Simulation summary

K₂LiEuCl₆ (Fm3̄m, no. 225), 151Eu Mössbauer spectrum
functional: r²SCAN+rVV10
isomer shift against EuF3 (Eu): 0.9 mm/s

Mn₄InC₂As (P6̄m2, no. 187)
functional: r²SCAN
interband ε2 (3 eV): 20
interband ε2 (5 eV): 9.7

LaRhPt₂ (R3̄m, no. 166)
functional: r²SCAN
reflectance (450 nm): 58 %
reflectance (550 nm): 60 %
reflectance (633 nm): 63 %
reflectance (650 nm): 63 %

Rb₃BiO₃ (P2₁3, no. 198)
functional: r²SCAN
electrons per atom (filled shells, O 2p): 5.2
band centre from the valence band top (filled shells, O 2p): -1.02 eV

SrAu₆Ge₂ (C2/m, no. 12)
functional: r²SCAN
field gradient Vzz (Sr): -2.38 ×10²¹ V/m²
field gradient's asymmetry (Sr): 0.53
quadrupole coupling size (Sr): 17.6 MHz
highest NQR line (Sr): 2.86 MHz
field gradient Vzz (Ge): -4.50 ×10²¹ V/m²
field gradient's asymmetry (Ge): 0.76

Zr2Ni3AuAl2 (P3m1)
functional: r²SCAN
resistivity times mean free path along worst axis: 78.7 ×10⁻¹⁶ Ω m²

PdAu4 (C2/m)
functional: r²SCAN
states at the Fermi level: 0.27 per eV per atom

ScPTe (Pmm2)
functional: r²SCAN+rVV10
states at the Fermi level per eV per atom of its element (Sc 3d): 0.26
states at the Fermi level per eV per atom of its element (P 3p): 0.073
states at the Fermi level per eV per atom of its element (Te 5s): 0.002
states at the Fermi level per eV per atom of its element (Te 5p): 0.40